Calculations on anti-Ruddlesden–Popper Ca4As2O in I4/mmm with PBE yield an atomic volume of 23.0 Å3/atom.